Computed values

crystal  space group  theory  remark  heat of formation [eV/atom]
trigonal Hf4ZrSe10  P-3m1, trigonal  MACE-MPA-0+D3(BJ) (machine-learned potential)  -  -1.37
trigonal CaGe2  P-3m1, trigonal  revTPSS  -  -0.54
Au5CuSn2  Pmm2  r²SCAN  doubtful: it includes the strain energy of another functional's geometry  0.00
monoclinic YGaAl2N4  Pm, monoclinic  PBEsol  -  -1.13